Simulation summary

At the MACE-MPA-0 (machine-learned potential) level, HfCuPb in Pnma, No. 62 ((100) biaxial strain, ε = +1%) (remark: doubtful: it relaxed to a cell whose proportions differ from the given one's by over 8%) shows a ΔE vs. the undeformed cell of 1.789 meV/atom and a mean in-plane stress (negative in compression) of 1.396 GPa.
At the revTPSS level, Mo5Pd in P4/mmm, No. 123 (in the Ta5Pd lattice) shows a DOS within ~0.2 eV of E_F of 1.205 states/eV per atom.
According to PBEsol, YFe2NiGa4 in R-3m, No. 166 has an atomic volume of 14.6 Å^3/atom.
At the SCAN+rVV10 level, Nb3WCo8Al4 in Pm-3m, No. 221 shows a total magnetic moment per atom of 0.56 Bohr magnetons per atom.
According to PBEsol0, Mg3Cd2HgSe6 in P3m1 has a calculated direct band gap of 2.180 eV.
At the PET-OMat-S (machine-learned potential) level, Cr3FeCo4 in I4/mmm (+3% biaxial strain in the (001) plane) shows a ΔE vs. the undeformed cell of 16.35 meV/atom and a mean in-plane stress (negative in compression) of 7.590 GPa.
At the Stillinger-Weber (force field) level, Hg3Zn3S4Se2 in P3m1, No. 156 shows an atomic volume of 23.3 Å^3/atom.
According to PET-OMat-S (machine-learned potential), Ti4Mn3Ru in Pmmm, No. 47 ((001) biaxial strain, ε = -0.8%) has an atomic volume of 13.6 Å^3/atom.